crystal; symmetry; system; functional; remark; result
CdInAlO4; R3m; +2% uniaxial strain along [11-20], other dimensions held; PBEsol; doubtful: the differences between the cells may be largely numerical noise or rounding; electron effective mass 0.21 electron masses
Ge1 Ni3 Pd1 Si1; P3m1; -; PET-OMat-S (machine-learned potential); -; "shear modulus (Hill average) 52.38 GPa; Young's modulus (Hill average) 142.5 GPa; elastic constant C11 282.0 GPa; elastic constant C12 184.4 GPa; elastic constant C13 114.4 GPa; elastic constant C33 199.8 GPa"
C1 N4 Nb5; R3̄m; under 5 GPa; r2SCAN; -; "lattice constant a 3.120 Å; lattice constant c 38.07 Å; density 8.264 g/cm³; mean distance to the nearest neighbour 2.186 Å; shortest distance from N to its first shell of neighbours 2.183 Å; longest distance from N to its first shell of neighbours 2.266 Å"
Pb2HfTiO6; Fm-3m; +1% biaxial strain in the (001) plane; r2SCAN; doubtful; electron effective mass 0.90 electron masses
C49 ZrSi₂; -; biaxial ε_∥ = +1.2%, (001) plane; PBE; -; "longest distance from Zr to its first shell of neighbours 3.027 Å; strain normal to the (001) plane -0.622 %"
Mo3 Sb2; R3̄m; -; PBE; -; density of states within about 0.2 eV of the Fermi level 0.763 states/eV per atom
La2 O6 Ti1 Y1; P3m1; -; PBE; -; volume 14.1 Å³ per atom
rhombohedral perovskite BiAlO₃; -; -; PBEsol; -; electron effective mass 0.41 electron masses